Calculations on a neutral As-on-N antisite in Ca2La4As3N2 [I4/mmm] (33-atom cell) with PBEsol yield a N(E) within ~0.4 eV of EF of 0.238 states/eV per atom.

With HSE06, we obtain for Mg3LaY2Ir3 (010) [Amm2, orthorhombic] (18.8 Å slab) (remark: doubtful: it includes the strain energy of another functional's geometry) a surface energy of 1.26 J/m^2.

With PBEsol, we obtain for the Al(Ge) defect in InGeO3 [P-31m, trigonal] (1 out of 6) a substitution energy E_sub of -1.14 eV.

Calculations on the (11-20) surface of InNiO3 [R3c] (7.8 Å film) with r²SCAN+rVV10 yield a magnetic moment of 0.20 Bohr magnetons per atom.

With r²SCAN+D3(BJ), we obtain for the In(Zn) defect in Ba3Zn2P4 [C2/m, monoclinic] (1 out of 8) (remark: doubtful: it includes the strain energy of another functional's geometry) a substitution energy E_sub of 0.42 eV.

With PBEsol+SOC, we obtain for Ti4FeZn (110) [P4/mmm, tetragonal] (4.2 Å slab) a N(E) within ~0.2 eV of EF of 1.173 states/eV per atom, a highest spin magnetic moment among all atomic sites of 0.531 μ_B and a largest single-atom μ_orb (magnitude) of 0.009 μ_B.

With HSE06+D3, we obtain for an ultrathin sheet of TiSn3S2Se6 [Cm, monoclinic] (number of layers: 1) a calculated Eg^dir of 1.416 eV.

Calculations on Y2AgZn4Al3 [C222, orthorhombic] with HSE12s (remark: doubtful) yield a N(E) within ~0.4 eV of EF of 0.321 states/eV per atom.

Calculations on the Hf(Zr) defect (next to 4 Sc and 8 Zr) in Sc4Zr5 [I4/mmm, tetragonal] (1 out of 15) with r2SCAN yield an a of 9.704 Å, a length of lattice vector c of 4.549 Å, a mean dopant–neighbour distance over the 12 closest atoms of 3.167 Å and a relative variation of the volume per atom of -0.103 %.

Calculations on CdZn3SnO6 [R3m] with ωB97X yield a calculated largest spacing between adjacent energy levels near the Fermi level of 5.957 eV and a calculated energy gap between occupied and unoccupied states of 5.957 eV.

With r2SCAN, we obtain for the Li(i)⁰ defect in HfWTi2O8 [C2/m, monoclinic] (relative to the pure elements, supercell of 36 atoms) (remark: doubtful) a ΔEf of -0.74 eV.

Calculations on Ag3Cu2 (101) [P4/nmm, tetragonal] (5.6 Å slab) with r2SCAN yield an average nearest-neighbor distance of 2.625 Å, a height difference between the highest and lowest nuclei in the film of 6.103 Å and a shortest interatomic distance d_min of 2.403 Å.

Calculations on F substituting for C in rock-salt ZrC [Fm-3m] (1 in 16) with HSE06 yield a substitution energy E_sub of -3.74 eV.

Calculations on the Pd(Pt) defect in Ru4Pt [P6_3/mmc, hexagonal] (Pd doping level: 25%) with r2SCAN yield an a of 2.714 Å, a length of lattice vector c of 21.69 Å, a mean dopant–neighbour distance over the 12 closest atoms of 2.736 Å and a relative variation of the volume per atom of -0.165 %.

With HSE06+D3(BJ), we obtain for an ultrathin sheet of Cu2VS4 [P-42m, tetragonal] (number of layers: 1) (remark: doubtful: it includes the strain energy of another functional's geometry) a formation enthalpy of -0.37 eV per atom.

Calculations on MgAgZn2 [I-4m2, tetragonal] with r²SCAN+D3(BJ) yield a N(E) within ~0.2 eV of EF of 0.221 states/eV per atom and a Fermi velocity averaged over the Fermi surface of 11.74 10⁵ m/s.

Calculations on LaAuGa2Al4 [P4/mmm, tetragonal] with MS0 yield a N(E) within ~0.4 eV of EF of 0.246 states/eV per atom.

Calculations on Hf2AgZn2 [P4/mbm, tetragonal] with PET-OMat-S (machine-learned potential) yield an atomic volume of 18.2 Å³/atom.

With PBEsol, we obtain for Sc4Au3Sn (10-10) [R-3m, rhombohedral] (4.2 Å slab) a N(E) within ~0.2 eV of EF of 1.145 states/eV per atom.

Calculations on the Sc(Nb) defect (site 1 of 2) in HfNb3C4 [Cmmm, orthorhombic] (1 out of 12) with r²SCAN+D3(BJ) yield a N(E) within ~0.4 eV of EF of 0.298 states/eV per atom.

With rVV10, we obtain for the v(Se)⁰ defect (site 3 of 10) in Nb4WSe10 [Cm, monoclinic] (cell size N_atoms = 45) (remark: doubtful: it relaxed to a cell whose proportions differ from the given one's by over 8%) a N(E) within ~0.4 eV of EF of 0.673 states/eV per atom.

With PBEsol, we obtain for Sr2AuSb (110) [Fm-3m, cubic] (13.7 Å slab) a surface energy of 0.58 J/m^2.

With PBEsol, we obtain for KLiRhF6 [P312, trigonal] a calculated largest spacing between adjacent energy levels near the Fermi level of 2.287 eV and a calculated energy gap between occupied and unoccupied states of 0.000 eV.

With HSE06, we obtain for the B(C) defect in TiNb4C4 [I4/m, tetragonal] (1 out of 16) a substitution energy E_sub of 0.18 eV.

Calculations on Mg2Pb4Se5I [P3m1, trigonal] (far configuration) with r2SCAN yield a minimum distance between the two iodine atoms of 7.182 Å.

With HISS, we obtain for the v(Si)⁰ defect in NiSiP2 [P-4m2, tetragonal] (cell size N_atoms = 32) a N(E) within ~0.4 eV of EF of 0.271 states/eV per atom.

Calculations on La4Al3FeC4N4 [I-42m, tetragonal] with MACE-MPA-0 (machine-learned potential) yield a formation enthalpy of -0.56 eV per atom.

Calculations on the v(Zn)⁰ defect (site 2 of 2) in MgZn2O3 [P-3m1, trigonal] (cell size N_atoms = 48) with r²SCAN+rVV10 yield a total spin moment ms of the cell of 2 μ_B and a highest spin magnetic moment among all atomic sites of 0.189 μ_B.

Calculations on the Zn(Ga) defect (site 4 of 4) in Ga4Al2P3Sb3 [P3m1, trigonal] (1 out of 12) with PBEsol (remark: doubtful) yield a substitution energy E_sub of 0.05 eV.

Calculations on ScPtNiSn (110) [F-43m, cubic] (4.5 Å slab) with PBEsol yield a workfunction of 3.92 eV.

Calculations on ordered GeS0.5Te0.5 (100) [P2_1/m, monoclinic] (5.8 Å slab) with LAK (remark: doubtful: it includes the strain energy of another functional's geometry) yield a surface energy of 0.13 J/m^2.

Calculations on zinc bromide (110) [I-42d, tetragonal] (8.2 Å slab) with HSE06 yield an electron affinity of 3.54 eV.